DFT results

Formula	Symmetry	Case	Theory	Remark	Result
RP-phase Ba₂ZrO₄	-	P42/ncm film in (001) orientation, strained +2% along both in-plane directions	r2SCAN+rVV10	not checked against measurements	average bond length dav of Ba 2.868 angstrom; shortest Ba bond length 2.594 angstrom; effective coordination number (ECoN) of Ba 8.2; maximum atomic displacement of Ba relative to its ideal position 0.06 angstrom; average bond length dav of Zr 2.120 angstrom; shortest Zr bond length 2.097 angstrom
Al/Sc-terminated Al₃Sc(111) with adsorbed CH₃C(CH₂)CH₂	-	-	rev-vdW-DF2	-	shortest C–Al bond length between adsorbate and surface 2.26 angstrom; shortest C–Sc bond length between adsorbate and surface 2.53 angstrom; longest C-C bond length in the adsorbate 1.51 angstrom
GaN(101̄0) clean surface	-	reaction Zn(C2H5)2(g) → ZnC2H5* + C2H5* (dissociative adsorption; ZnC2H5 goes to the N atom and C2H5 to the Ga atom) at two bonded surface atoms (bare Ga and bare N), slab model with a 1.32 nm² lateral cell	r2SCAN+rVV10	-	zero-point correction to ΔE_rxn, from the separated reactants to the product 0.04 eV
diamond cubic silicon	Fd3̄m, cubic	complex formed by a substitutional gold impurity and a substitutional aluminum impurity, spin-polarized, total moment 2 μB at charge state 0 and 1 μB at charge state -1	DFT-r2SCAN	the spin is unsure; a lower electronic state was found; from an extrapolated curve; such barriers missed their lab check, and real ones can be far lower	classical electron capture barrier at charge 0 from the configuration coordinate diagram 0.46 eV; classical h⁺ capture barrier (CCD curve crossing, q_initial = -1) 0.25 eV